Calculated properties

1. Ir3BSb (space group I4/mmm): r2SCAN+rVV10 density 15.64 g/cm³, energy above competing phases 367 meV/atom, cohesive energy 6.25 eV/atom, states at Fermi level 0.79 per eV per atom
2. CoZnAg2S3 (space group Pm): r2SCAN+rVV10 density 5.94 g/cm³, energy above competing phases 75 meV/atom, cohesive energy 3.61 eV/atom, states at Fermi level 0.04 per eV per atom
3. BaRb2Te2O8 (space group P-1): DFT (r2SCAN) density 4.58 g/cm³, cohesive energy 4.03 eV/atom
4. V2Hf4Sc2Sr7As2O17 (space group I4/mmm): DFT (r2SCAN) density 6.31 g/cm³, energy above competing phases 23 meV/atom, cohesive energy 6.40 eV/atom
5. In2SiS5 (space group P-1): r2SCAN+rVV10 density 4.01 g/cm³, energy above competing phases 56 meV/atom, cohesive energy 3.90 eV/atom
6. Sn5Si (space group Imm2): DFT (r2SCAN) density 5.30 g/cm³, energy above competing phases 68 meV/atom, cohesive energy 3.43 eV/atom, states at Fermi level 0.00 per eV per atom
7. FeMoGe (space group Pnma): DFT (r2SCAN) density 8.87 g/cm³, energy above competing phases 101 meV/atom, cohesive energy 4.74 eV/atom, states at Fermi level 0.70 per eV per atom
8. Al2GaIr4 (space group I4/mmm): DFT (r2SCAN) density 15.44 g/cm³, energy above competing phases 81 meV/atom, cohesive energy 6.14 eV/atom, states at Fermi level 0.32 per eV per atom
9. RaRuO3 (space group Pm-3m): DFT (r2SCAN) density 9.22 g/cm³, energy above competing phases 83 meV/atom, cohesive energy 5.16 eV/atom, states at Fermi level 0.26 per eV per atom
10. Nb4Fe2O13 (space group Cmmm): DFT (r2SCAN) density 4.61 g/cm³, energy above competing phases 71 meV/atom, cohesive energy 6.29 eV/atom
11. FePd2Ge3 (space group Pnma): DFT-PBEsol density 9.10 g/cm³, energy above competing phases 30 meV/atom, states at Fermi level 0.42 per eV per atom
12. GaPdF7 (space group P2_1/c): r2SCAN+rVV10 density 4.91 g/cm³, energy above competing phases 26 meV/atom, cohesive energy 3.58 eV/atom
13. W2TiO7 (space group P1): r2SCAN+U+rVV10 density 6.71 g/cm³, energy above competing phases 68 meV/atom
14. Co6WGe (space group Fm-3m): DFT (r2SCAN) density 11.14 g/cm³, energy above competing phases 206 meV/atom, cohesive energy 4.85 eV/atom, states at Fermi level 0.95 per eV per atom
15. NiAuSn2Bi4 (space group P3m1), no spin: r2SCAN+rVV10 density 10.07 g/cm³, cohesive energy 3.30 eV/atom, states at Fermi level 0.34 per eV per atom
16. SnNb (space group C2/m), no spin: DFT (r2SCAN) density 8.12 g/cm³, cohesive energy 4.94 eV/atom, states at Fermi level 0.745 per eV per atom
17. CaTiC (space group P4/nmm): DFT (r2SCAN) density 3.19 g/cm³, energy above competing phases 280 meV/atom, cohesive energy 5.17 eV/atom, states at Fermi level 0.42 per eV per atom
18. LaAsS (space group Pnma): r2SCAN+rVV10 density 5.68 g/cm³, energy above competing phases -103 meV/atom, cohesive energy 5.39 eV/atom
19. Co2BaO3 (space group Cmc2_1): r2SCAN+U density 5.60 g/cm³, energy above competing phases 12 meV/atom
20. CrMo2V (space group Pmna): DFT (r2SCAN) density 8.45 g/cm³, energy above competing phases 329 meV/atom, cohesive energy 4.62 eV/atom, states at Fermi level 0.63 per eV per atom
21. AlGe3MoN5 (space group P1): DFT (r2SCAN) density 5.44 g/cm³, energy above competing phases 33 meV/atom, cohesive energy 4.98 eV/atom, states at Fermi level 0.05 per eV per atom
22. Ga5TiO4 (space group P21/c): DFT (r2SCAN) density 5.30 g/cm³, energy above competing phases 55 meV/atom, cohesive energy 4.67 eV/atom, states at Fermi level 0.11 per eV per atom
23. TiTa3N6 (space group F222): DFT (r2SCAN) density 9.48 g/cm³, energy above competing phases 139 meV/atom, cohesive energy 7.00 eV/atom, states at Fermi level 0.19 per eV per atom
24. Ga5Cr3Sr (space group P4/nmm): DFT (r2SCAN) density 6.03 g/cm³, energy above competing phases 63 meV/atom, cohesive energy 3.17 eV/atom, states at Fermi level 0.32 per eV per atom